Simulation summary

TiTaO₄ (space group Cmm2) | r²SCAN+U | average electron effective mass: 2.30 mₑ
spinel Y₂MgS₄ | r2SCAN | elastic constant C11: 92.7 GPa | elastic constant C12: 53.5 GPa | elastic constant C44: 32.8 GPa
Sc₈Ti (space group I4/mmm) | r2SCAN | real part of the dielectric function at 633 nm: -2.0 | dielectric loss factor ε″ at 633 nm wavelength: 13
C20H16O2 (space group P-1) | r²SCAN with spin–orbit coupling | r2SCAN-calculated gap including spin-orbit effects: 2.14 eV
K₂WBr₄Cl₂ (space group C2/m) | r²SCAN+U+rVV10 | W-site μ_spin magnitude (incl. SOC): 1.22 μB
Zr2TiCu (space group P4/mmm) | r2SCAN | spectral width of the hyperbolic regime: 0.00 eV | average interband ε₂ between 800 and 2500 nm: 53
AgMnPaS₄ (space group Imma) | r2SCAN | energy above the convex hull: 0.0 meV/atom | atomization energy per atom: 4.72 eV atom⁻¹ | D_calc: 5.45 g cm⁻³ | heat of formation with spin-orbit effects included: -1.255 eV atom⁻¹
C10H12Cl2CuO6 (space group C2/c) | r²SCAN+rVV10 | net spin moment: 0.00 μ_B/atom